DFT results

- CdZnO2 (I41/amd), on the lattice of MgZnO2: r²SCAN average distance from each atom to its closest neighbor 2.000 Å, average Cd-site bond length (6 nearest neighbors) 2.180 Å